Crystal  Case  Functional  Remark  Result
low-density amorphous InGaZnO4 (4.75 g/cm³)  Ga atom (bonded to 4 O; 3.34 Å from the defect) at interstitial H (charge +1; as a hydroxyl; nearest metals In at 2.5 Å, In at 2.5 Å, Zn at 2.6 Å, In at 2.7 Å and In at 2.7 Å)  r2SCAN meta-GGA  such values missed their lab check; a learned potential made the glass  ⁷¹Ga NMR quadrupolar coupling parameter C_Q -10.4 MHz; electric field gradient asymmetry parameter 0.74
amorphous ternary oxide containing indium and gallium in a mole ratio of 1 to 1  Ga atom (bonded to 5 O; 3.74 Å from the defect) at interstitial H (charge -1; as H on metal; nearest metals Ga at 1.6 Å, Ga at 2.0 Å, Ga at 2.8 Å, In at 3.2 Å and In at 3.2 Å)  HSE06 on r2SCAN geometries  such values missed their lab check; a learned potential made the glass; usually not the lowest form at this charge  ⁷¹Ga NMR quadrupolar coupling parameter C_Q 19.5 MHz